Compound, Symmetry, System, Theory, Remark, Result
"bare, unpassivated (001) surface of the C54 polymorph of TiSi2", -, "surface Ti atom (bonded to 8 Si, and to N of the adsorbate; level with the adsorbate-free surface's top heavy atom) beside intact adsorbed pyrrole, 0.64 nm⁻² coverage", PBEsol ΔSCF on r²SCAN+rVV10 geometries, "its lab check passed, but had no case like this; the thin slab distorts; the surface is metastable, as it has a lower form", Ti 2p3/2 relative binding energy (substrate line set to zero) 0.50 eV
α-quartz germanium dioxide, -, "N_O defect, charge 0, spin 1/2, about C1 symmetry, nucleus: O with 2 Ge at 1.74 to 1.75 Å, 2.84 Å from the atom with the most spin", DFT-HSE06, -, smallest-magnitude principal value of the ¹⁷O hyperfine tensor 1.98 MHz; intermediate-magnitude principal value of the ¹⁷O hyperfine tensor 2.42 MHz; principal component of A(¹⁷O) with the largest absolute value -5.39 MHz; core spin-polarisation contribution to A_iso(¹⁷O) 1.65 MHz
Ti6Ge5, Ibam, "r2SCAN structure, axes c < a < b", DFT-HSE06, -, Sharvin conductance per unit area through the (001) plane 0.388 ×10¹⁵ S/m²; Sharvin conductance per unit area through the (100) plane 0.255 ×10¹⁵ S/m²; Sharvin conductance per unit area through the (010) plane 0.208 ×10¹⁵ S/m²; Sharvin conductance per unit area through the (110) plane 0.255 ×10¹⁵ S/m²; Sharvin conductance per unit area through the (101) plane 0.361 ×10¹⁵ S/m²; Sharvin conductance per unit area through the (011) plane 0.380 ×10¹⁵ S/m²
clean tungsten (110) surface, -, "trichloro(cyclopentadienyl)hafnium adsorbed on a full inhibitor layer of aniline (bound by aniline → C6H6N* + ½ H2; 2.0 per nm²), less one molecule per cell,, supercell area of 1.48 nm²", r²SCAN+rVV10, not checked against measurements, "energy of molecular adsorption, with negative values meaning bound -2.68 eV"
3C-silicon carbide, -, "F_C defect, energetically preferred configuration in each charge state", DFT-r2SCAN, not checked against measurements, "minimum principal component of the elastic dipole tensor, charge state +1, Fermi level at the valence band maximum (positive for expansion) -3.6 eV; P2 (principal elastic dipole components ordered P1 ≤ P2 ≤ P3, positive = expansive), q = +1, EF = E_VBM 6.6 eV; maximum principal elastic dipole, charge +1, EF − E_VBM = 0 (positive for expansion) 17.0 eV"
dissociation of CH3CCHCCH3* into CH3CCHCCH2* and H* on the Al-terminated θ-CuAl2(001) surface precovered with 10.9 O atoms/nm², -, A = 1.46 nm², RPBE//rev-vdW-DF2, "the surface itself rearranges; the layer has a lower arrangement that the search missed; the barrier may be too high, as the path starts above the reactants' lowest state; the layer rearranges into a higher form than its reference, and a lower one may exist; may include a further rebuilding of the surface", activation barrier relative to the adsorbed reactant 2.38 eV
rutile tin dioxide, -, La_Sn defect, DFT-HSE06, a lower state may be missing; not checked against measurements, "zero-phonon line energy E_ZPL for capture of an electron by the defect with charge 0 2.26 eV; dFC (electron capture, initial charge state 0) 1.30 eV; average vibrational quantum for electron capture by a centre of charge 0 56 meV; Huang–Rhys factor (lower bound) for electron capture in the 0 charge state 23.0; classical nonradiative multiphonon (NMP) barrier for electron capture in charge state 0 0.18 eV; emission peak energy for radiative electron capture in charge state 0 0.96 eV"
amorphous InGaZnO4 of low density (5.53 g/cm³), -, "Ga atom (neighbours O at 1.85, 1.89, 1.92 and 2.04 Å; H at 1.68 Å; nearest metal In at 2.98 Å; 1.68 Å from the defect) at an O vacancy holding one H (charge +1; as H on metal; the missing O was bonded to 3 In and 1 Ga; nearest metals Ga at 1.9 Å, In at 2.3 Å, In at 2.4 Å, In at 2.5 Å and In at 3.0 Å)", HSE06 on r²SCAN geometries, "such values missed their lab check; a learned potential made the glass; the sign means little, as η is near 1", ⁷¹Ga quadrupole coupling constant (C_Q) -11.7 MHz; η (EFG) 0.98
tungsten disilicide, I4/mmm, "cleavage fracture on (112) planes, C11b, Si termination on both faces, layer spacing 0.67 Å at the cleavage plane", PBEsol on rescaled r²SCAN geometries, not checked against measurements, "relaxed W_sep (1×1 cell, total for the two surfaces) 5.53 J m-2; ideal work of separation W_sep to create two unrelaxed surfaces 6.24 J m-2; peak cohesive stress in unrelaxed cleavage, approximated by the stress at r2SCAN's peak-stress opening 46.3 GPa"
baddeleyite-type hafnium oxide, -, "N_O defect, charge +2, spin 1/2, on the O site with 3 Hf at a mean 2.08 Å, about C1 symmetry, nucleus: Hf with 7 O at 2.03 to 2.26 Å, 3.09 Å from the atom with the most spin", DFT-HSE06, the isotropic part lacks core polarization, principal component of A(¹⁷⁷Hf) with the smallest absolute value 21.8 MHz; intermediate-magnitude principal value of the ¹⁷⁷Hf hyperfine tensor 22.2 MHz; principal component of A(¹⁷⁷Hf) with the largest absolute value 29.8 MHz
clean ruthenium (0001) surface, -, "reaction Ti(NMe2)4 → C8H23N4Ti* + H* (by C-H scission; Ti(NMe2)4 = tetrakis(dimethylamido)titanium) at a full inhibitor layer of butanethiol (bound by BuSH → C4H9S* + ½ H2; 5.7 per nm²), less one molecule per cell,, 1.57 nm² supercell, gas pressure 10 Pa", transition-state theory on optB88-vdW//r²SCAN+rVV10, "not checked against measurements; a product has no bond to the surface, and might desorb; an unconfirmed saddle; with estimated vibrations", log10 of the back-reaction rate constant in s⁻¹ at 250 °C 1.3
near-interface H_i at the GaN(0001)/Al2SiO5 interface, -, "5.1 Å into the GaN from interface 2, the N face, (000-1), of GaN against Al2SiO5, bonded to 1 Ga + 1 N at charge +1, bonded to 3 Ga at charge -1", DFT-HSE06, one site in one model; this method missed its lab check, defect transition level (+1/-1) above EV of GaN 2.77 eV; energy from the +1/-1 defect transition level up to the GaN CBM 0.44 eV; (+1/-1) charge transition level above the VBM of amorphous Al2SiO5 3.72 eV; CTL (+1/-1) depth below the a-Al2SiO5 CBM 2.00 eV
"SiO2(101) (α-cristobalite, 4.9 single silanols/nm²)", -, "band of the antisymmetric Hf-O stretch of O bonded to C and Hf (one mode per cell) at the reacting site after the step O-H* + Hf(OMe)4 → O-Hf(OMe)3* + MeOH, simulation cell of 1.6 nm²", r²SCAN+rVV10, "the product may have lower forms; less sure, as it couples to atoms that were held", contribution of the assigned motion to the band 77 %
O-vacancy defect in an a-In-Ga-O film composition of In:Ga = 1:2 (atomic), -, -, DD-PBE0, a learned potential made the glass; not checked against measurements, "sample-to-sample standard deviation of the long-range migration barrier out of the deepest site, charge state +2 0.36 eV"
gas-phase reaction Ti(NH2)(NMe2)3 → Ti(NMe2)3 + NH2, -, -, a collision-limit estimate on PBE0-D3(BJ), not checked against measurements, "maximum possible log10 k∞ at 200 °C, k∞ in s⁻¹ -22.4; maximum possible log10 k∞ at 300 °C, k∞ in s⁻¹ -15.5; maximum possible log10 k∞ at 400 °C, k∞ in s⁻¹ -10.6"
amorphous Al2O3 film surface with an areal OH density of 7.2/nm², -, "reaction O-H* + MoOF4 → O-MoOF3* + HF at a full inhibitor layer of bis(dimethylamino)dimethylsilane (bound by SiMe2(NMe2)2 + H* → SiC4H12N* + C2H7N; 1.8 per nm²), less one molecule per cell,, 1.11 nm² supercell, gas pressure 10 Pa", transition-state theory on rev-vdW-DF2//r²SCAN+rVV10, not checked against measurements; its electronic state is in doubt; one patch of a glass that a learned potential made; the slab has a lower form; with estimated vibrations, "log₁₀ of the net reaction rate per surface site (s⁻¹) at 250 °C, side reactions ignored 4.2"
diamond cubic silicon, -, "S_Si–B_Si pair, charge 0, spin 1/2, about C3v symmetry, nucleus: Si with 1 B at 2.02 Å and 3 Si at 2.36 to 2.38 Å, 2.02 Å from the atom with the most spin, mean of 3 alike", DFT-HSE06, probably depends on the cell's size; the isotropic part lacks core polarization, ²⁹Si a_iso 16.9 MHz; ²⁹Si dipolar hyperfine coupling T (A∥ = a_iso + 2T) 0.32 MHz
amorphous Si3N4 surface bearing 4.3 fluorine atoms and 4.3 NH groups per square nanometer, -, "etch step (*N)SiF3 + H(g) → *N• + SiHF3(g) (H• breaking the last Si-N back bond, from the Si side; once the site has reacted with 2 HF), at a site with one Si that starts bonded to F at 1.57, F at 1.58, F at 1.58 and N at 1.67 Å, whose 1.67 Å bond breaks, 1.16 nm² cell", HSE06-D3(BJ)//r²SCAN+rVV10, "this method missed its lab check on barriers; its edge-sharing tetrahedra may be unusually reactive; no saddle was found; one patch of a glass that a learned potential made; one site of one small amorphous model; semilocal DFT tends to lower or remove radicals' barriers; the surface is metastable, as it has a lower form", "barrier height ΔE‡ above the adsorbed pre-reaction complex 1.33 eV; effective activation energy Ea,eff (largest rise from any state to any subsequent state, desorption included) 1.33 eV"
"AlMe3 adsorbed on bare cubic TaN(100), distorted", -, molecularly adsorbed at 0.65 per nm², rev-vdW-DF2, "the same calculation in r2SCAN+rVV10 missed its lab check; the thin slab distorts; counts from the monomer, though the vapour can be largely dimers; the surface is metastable, as it has a lower form", Ead (negative values indicate attraction to the surface) -2.05 eV
"indium zinc oxide (amorphous, 1 In per 2 Zn)", -, "In atom (bonded to 4 O and 1 H; to 5 O without the defect; 1.93 Å from the defect) at an O vacancy holding two H (charge 0; as two H on metals; the missing O was bonded to 2 In and 2 Zn; nearest metals Zn at 1.9 Å, In at 2.1 Å, In at 2.2 Å, Zn at 3.0 Å and Zn at 3.3 Å)", HSE06 on r²SCAN geometries, "such values missed their lab check, which had only other elements; a learned potential made the glass", ¹¹⁵In NQCC (C_Q) 298 MHz
amorphous In-Ga-Zn-O (In:Ga:Zn = 3:1:2), -, "O atom (neighbours In at 2.10 Å (which has 5 O), In at 2.18 Å (6 O), In at 2.25 Å (5 O), In at 2.32 Å (5 O); 1.45 Å from the defect) at an O vacancy holding one H (charge -1; as H on metal; the missing O was bonded to 3 In and 1 Zn; nearest metals Zn at 1.7 Å, In at 2.1 Å, In at 2.4 Å, In at 2.5 Å and In at 3.5 Å)", LAK ΔSCF on r²SCAN geometries, "not checked against measurements; a learned potential made the glass; it may ionize in a larger cell; metals trap two of the electrons, and in HSE06 such forms are almost never as stable as charge +1; without the cell's charged background, about 0.2 eV higher per unit of positive charge", "EB(O 1s) − ⟨EB(O 1s, defect-free film)⟩ -0.54 eV"
clean copper (111) surface, -, "reaction [C6H6N]* + Hf(OtBu)4 → OtBu* + [C6H6N]Hf(OtBu)3 (Hf(OtBu)4 = tetrakis(tert-butoxo)hafnium) at a full inhibitor layer of aniline (bound by aniline → C6H6N* + ½ H2; 5.4 per nm²), supercell area of 1.48 nm²", r²SCAN+rVV10, "not checked against measurements; a surface atom is drawn up, over an unknown barrier; an inhibitor lifts off the surface, over an unknown barrier; an unconfirmed saddle", "transition-state level, with the zero of energy at the separated reactants 1.98 eV; barrier height measured from the adsorbed state 2.70 eV"
"tetragonal (P42/nmc) ZrO2 with Ga on 6.25% of the cation sites, Sc on 6.25% of the cation sites and compensating vacancies on 3.12% of the O sites", -, "stress-free, one quasi-random Zr28Ga2Sc2O62 cell", DFT (LDA), not checked against measurements, shortest cell edge in the pseudocubic setting 5.033 angstrom; bpc (apc ≤ bpc ≤ cpc) 5.034 angstrom; largest pseudocubic lattice parameter 5.040 angstrom
coincidence interface of Cu(111) with O-terminated α-quartz SiO2(0001), -, "commensurate 4:1 interface supercell, rotated 0°, SiO2 strained 2.8%/2.8%", DFT-PBEsol, not checked against measurements; an idealized interface; the bare oxygen-rich face may have a lower form; the clean interface may be only metastable, work of separation between the interfacial Cu layer and the rest of the Cu 3.32 J m-2